Calculated properties

When ordered W0.5Mo0.5 in Imma (starting space group Imma) is calculated with r2SCAN+SOC (remark: doubtful: it includes the strain energy of another functional's geometry), the formation energy is 0.01 eV/atom.